Simulation summary

Compound; System; Method; Remark; Result
Zn-O bond-breaking step in the etching of In, Ga, Zn or Sn oxide (e.g. IGZO or ITO, modeled by the Zn(OH)(H2O)2-OZn(OH)(H2O)2 cluster) by aqueous HF2⁻; extra explicit waters: 3, etchant: 1 M, path: new group binds to the metal first; ωB97M-V/SMD//B3LYP-D4; "this method missed its lab check; includes the metal's uptake of water; the metal may hold too few waters; forms with a further bridge, which can be much lower, were left out"; "electronic energy ΔE of the prereaction complex referenced to the free reactants -110.7 kJ/mol; electronic energy of TS1 (Zn–F bond formation) relative to the isolated reactants -95.6 kJ/mol; ΔE_elec (separated reactants → INT, bond intact, new metal-bound group other than H2O) -126.1 kJ/mol; electronic energy of the second transition state relative to the separated reactants (Zn-O forms and Zn-O breaks) -78.5 kJ/mol; E_elec(PC) rel. to isolated reactants -103.9 kJ/mol"
Ge(OH)3-F + H3O⁺(aq) (acid hydrolysis, Ge–F cleavage); 1 M etchant, 3 more waters treated explicitly, associative channel; ωB97M-V/SMD//B3LYP-D4; "this method missed its lab check; probably too high, as the hydronium must stay beside the bond"; "electronic energy ΔE of the prereaction complex referenced to the free reactants -39.6 kJ/mol; electronic energy of TS1 (Ge–O bond formation) relative to the isolated reactants -30.2 kJ/mol; electronic energy of the intermediate adduct with respect to the isolated reactants -48.9 kJ/mol; relative electronic energy of TS2 (Ge–F scission with 2 H transfers, separated reactants = 0) 4.4 kJ/mol; E_elec(PC) rel. to isolated reactants -18.3 kJ/mol"
In–N bond cleavage by aqueous HCl in [In(OH)3–NH2]⁻ (a cluster model of InN in alkaline solution); pathway with the new ligand coordinating to the metal first, 3 additional explicit waters, preformed etchant complex at 1 mol/L; ωB97M-V/SMD//B3LYP-D4; "this method missed its lab check; includes the metal's uptake of water; the metal may hold too few waters"; "electronic energy ΔE of the prereaction complex referenced to the free reactants -196.0 kJ/mol; electronic energy of TS1 (In–Cl bond formation) relative to the isolated reactants -177.1 kJ/mol; ΔE_elec (separated reactants → INT, bond intact, new metal-bound group other than H2O) -209.4 kJ/mol; electronic energy of the indium–nitrogen bond cleavage transition state (TS2) referenced to the infinitely separated reactants -167.8 kJ/mol; E_elec(PC) rel. to isolated reactants -183.0 kJ/mol"
Hf–O bond cleavage in Hf(OH)3-OHf(OH)3 (HfO2 cluster model) by HF2⁻ and NH4⁺ in aqueous solution; pathway with the new ligand coordinating to the metal first, 3 additional explicit waters, preformed etchant complex at 1 mol/L; ωB97M-V/SMD//B3LYP-D4; "this method missed its lab check; includes the metal's uptake of water; the metal may hold too few waters; forms with a further bridge, which can be much lower, were left out"; "electronic energy ΔE of the prereaction complex referenced to the free reactants -170.9 kJ/mol; electronic energy of TS1 (Hf–F bond formation) relative to the isolated reactants -161.1 kJ/mol; ΔE_elec (separated reactants → INT, bond intact, new metal-bound group other than H2O) -242.6 kJ/mol; electronic energy of the hafnium–oxygen bond cleavage transition state (TS2) referenced to the infinitely separated reactants -177.1 kJ/mol; E_elec(PC) rel. to isolated reactants -208.2 kJ/mol"
neutral aqueous hydrolysis of GeCl(OH)2–OGeH3 (a cluster mimicking GeO2) at the Ge–O bond; model with 3 extra explicit waters, reacting associatively in pure water; ωB97M-V/SMD//B3LYP-D4; this method missed its lab check; "electronic energy ΔE of the prereaction complex referenced to the free reactants -43.8 kJ/mol; electronic energy of TS1 (Ge–O bond formation) relative to the isolated reactants -32.1 kJ/mol; relative electronic energy of the first intermediate (adduct, separated reactants = 0) -42.6 kJ/mol; Eel(TS2, H transfer) − Eel(separated reactants) -30.8 kJ/mol; relative electronic energy of the second intermediate (adduct, separated reactants set to zero) -35.1 kJ/mol; ΔE(TS3, H transfer) relative to isolated reactants -35.2 kJ/mol"
SiGe oxide etching by acid hydrolysis with H3O⁺(aq) (cluster Si(OH)3-OGe(OH)3, Si-O bond broken); 1 M etchant, 3 more waters treated explicitly, associative channel; ωB97M-V/SMD//B3LYP-D4; "this method missed its lab check; probably too high, as the hydronium must stay beside the bond"; "electronic energy ΔE of the prereaction complex referenced to the free reactants -58.9 kJ/mol; E_elec rel. to isolated reactants (TS1, Si-O formation/H transfer) -0.4 kJ/mol; relative electronic energy of the first intermediate (adduct, separated reactants = 0) -4.0 kJ/mol; Eel(TS2, H transfer) − Eel(separated reactants) 9.6 kJ/mol; relative electronic energy of the second intermediate (adduct, separated reactants set to zero) -5.4 kJ/mol; E_elec(TS3, Si–O cleavage) − ΣE_elec(isolated reactants) 2.6 kJ/mol"
Ge-H oxidation of Ge(GeH3)3-H (Ge cluster model) by CH3COOOH(aq); oxidation in a single elementary step, 1 molar etchant, 3 more waters included explicitly; ωB97M-V/SMD//B3LYP-D4; this method missed its lab check; "electronic energy ΔE of the prereaction complex referenced to the free reactants -36.6 kJ/mol; E_elec(PC) rel. to isolated reactants -399.0 kJ/mol"
SiF3-N(SiH3)2 + 2 HF reaction in water (Si–N cleavage, silicon nitride cluster model); reactants plus 3 explicit H2O, preformed etchant complex conc. 1 M, associative mechanism; ωB97M-V/SMD//B3LYP-D4; this method missed its lab check; "electronic energy ΔE of the prereaction complex referenced to the free reactants -25.6 kJ/mol; TS1 electronic energy relative to infinitely separated reactants (Si-F bond forming, 2 H transfers) -23.2 kJ/mol; relative electronic energy of the first intermediate (adduct, separated reactants = 0) -59.7 kJ/mol; Eel(TS2, H transfer) − Eel(separated reactants) -40.2 kJ/mol; relative electronic energy of the second intermediate (adduct, separated reactants set to zero) -62.0 kJ/mol; electronic energy change from the separated reactants to the third transition state, in which a new Si–O bond is formed -54.4 kJ/mol"
Sn–O bond scission in Sn(OH)3-OSn(OH)3, a molecular model of SnO2, via acidic hydrolysis with H3O⁺ in water; 1 further explicit water, etchant at 1 mol/L, hydrolysis; ωB97M-V/SMD//B3LYP-D4; "this method missed its lab check; includes the metal's uptake of water; the metal may hold too few waters; with so few waters the separated reactants lie too high, so the etchant seems too reactive; forms with a further bridge, which can be much lower, were left out"; "electronic energy ΔE of the prereaction complex referenced to the free reactants -117.3 kJ/mol; electronic activation energy ΔE‡ for breaking the Sn–O bond, referenced to infinitely separated reactants -86.1 kJ/mol; E_elec(PC) rel. to isolated reactants -88.3 kJ/mol"
breaking of the Si-N bond of the SiN_x model cluster Si(NH2)2F-NHSiH3 by the HF/H3O⁺ pair in water; reactants plus 3 explicit H2O, preformed etchant complex conc. 1 M, associative mechanism; ωB97M-V/SMD//B3LYP-D4; this method missed its lab check; "electronic energy ΔE of the prereaction complex referenced to the free reactants -78.7 kJ/mol; TS1 electronic energy relative to infinitely separated reactants (Si-F bond forming, 3 H transfers) -69.4 kJ/mol; relative electronic energy of the first intermediate (adduct, separated reactants = 0) -176.5 kJ/mol; TS2 electronic energy referenced to the free reactants (Si-O bond-forming step) -163.4 kJ/mol; relative electronic energy of the second intermediate (adduct, separated reactants set to zero) -199.6 kJ/mol; ΔE(TS3, H transfer) relative to isolated reactants -188.4 kJ/mol"
H2PO4⁻-induced splitting of Zr(OH)3-OZr(OH)3 (ZrO2 model cluster) at its Zr–O bond under aqueous conditions; extra explicit waters: 3, etchant: 1 M, path: new group binds to the metal first; ωB97M-V/SMD//B3LYP-D4; "this method missed its lab check; includes the metal's uptake of water; the metal may hold too few waters; forms with a further bridge, which can be much lower, were left out"; "electronic energy ΔE of the prereaction complex referenced to the free reactants -139.2 kJ/mol; electronic energy of TS1 (Zr–O bond formation) relative to the isolated reactants -122.7 kJ/mol; electronic energy of INT1 (scissile bond intact, new group other than water bound to the metal) relative to the isolated reactants -182.8 kJ/mol; Eel(TS2, H transfer) − Eel(separated reactants) -146.1 kJ/mol; electronic energy, with respect to the isolated reactants, of the second intermediate with the bond unbroken and a new group other than H2O bound to the metal centre -173.5 kJ/mol; electronic energy change from the separated reactants to the third transition state, in which a new Zr–O bond is formed -171.7 kJ/mol"
H3PO4-promoted aqueous hydrolysis of the Si–O bond in the borosilicate glass model cluster Si(OH)3–OB(OH)2; 1 M etchant, 3 more waters treated explicitly, associative channel; ωB97M-V/SMD//B3LYP-D4; this method missed its lab check; "electronic energy ΔE of the prereaction complex referenced to the free reactants -45.9 kJ/mol; electronic energy of TS1 (Si–O bond formation) relative to the isolated reactants -11.8 kJ/mol; relative electronic energy of the first intermediate (adduct, separated reactants = 0) -25.1 kJ/mol; ΔE_elec of transition state TS2 (2-fold H transfer) vs. separated reactants 1.0 kJ/mol; relative electronic energy of the second intermediate (adduct, separated reactants set to zero) -13.8 kJ/mol; relative electronic energy of TS3 (Si–O scission with H transfer, separated reactants = 0) -5.0 kJ/mol"
the aqueous cleavage of the Si-Si bond of Si(OH)3-SiH3 (a cluster model of silicon) by HF with HCl; 3 further explicit waters, etchant at 1 mol/L, its parts already together, associative path; ωB97M-V/SMD//B3LYP-D4; this method missed its lab check; "electronic energy ΔE of the prereaction complex referenced to the free reactants -47.6 kJ/mol; E_elec rel. to isolated reactants (TS1, Si-F formation/H transfer) -14.2 kJ/mol; electronic energy of the intermediate adduct with respect to the isolated reactants -29.6 kJ/mol; electronic energy of the second transition state relative to the separated reactants (Si-Si breaks and 2 H transfers) 18.0 kJ/mol; E_elec(PC) rel. to isolated reactants -178.1 kJ/mol"
the aqueous cleavage of the Si-O bond of Si(OSiH3)(CH3)2-OSiH3 (a cluster model of a low-k organosilicate) by HF2⁻; 3 further explicit waters, etchant at 1 mol/L, associative path; ωB97M-V/SMD//B3LYP-D4; this method missed its lab check; "electronic energy ΔE of the prereaction complex referenced to the free reactants -31.0 kJ/mol; electronic energy of TS1 (Si–F bond formation) relative to the isolated reactants 9.8 kJ/mol; electronic energy of the intermediate adduct with respect to the isolated reactants -5.7 kJ/mol; ΔE(TS2, Si–O cleavage + H transfer) vs. separated reactants 0.7 kJ/mol; E_elec(PC) rel. to isolated reactants -34.8 kJ/mol"
the aqueous cleavage of the Si-Ge bond of SiH2(GeH3)-GeH3 (a cluster model of SiGe) by HF2⁻ with NH4⁺; 3 further explicit waters, etchant at 1 mol/L, its parts already together, associative path; ωB97M-V/SMD//B3LYP-D4; this method missed its lab check; "electronic energy ΔE of the prereaction complex referenced to the free reactants -24.0 kJ/mol; TS1 electronic energy relative to infinitely separated reactants (Si-F bond forming, 2 H transfers) 18.7 kJ/mol; relative electronic energy of the first intermediate (adduct, separated reactants = 0) 6.1 kJ/mol; ΔE_elec of INT2 (bond broken, new group on the center) vs. separated reactants 35.3 kJ/mol; electronic energy of the third intermediate relative to the separated reactants (with the bond broken and a new group on the center) 21.7 kJ/mol; relative electronic energy of the H-transfer transition state TS4 (separated reactants as zero) 23.3 kJ/mol"
aqueous cleavage of the Si-N bond of Si(NH2)2F-NHSiH3 (a cluster model of silicon nitride) by HO2⁻ (keeping its O-O bond); 1 M etchant, 3 more waters treated explicitly, associative channel; ωB97M-V/SMD//B3LYP-D4; this method missed its lab check; "electronic energy ΔE of the prereaction complex referenced to the free reactants -43.9 kJ/mol; electronic energy of TS1 (Si–O bond formation) relative to the isolated reactants -32.8 kJ/mol; relative electronic energy of the first intermediate (adduct, separated reactants = 0) -86.5 kJ/mol; Eel(TS2, H transfer) − Eel(separated reactants) -43.8 kJ/mol; relative electronic energy of the second intermediate (adduct, separated reactants set to zero) -46.7 kJ/mol; E_elec(TS3, Si–N cleavage) − ΣE_elec(isolated reactants) -29.9 kJ/mol"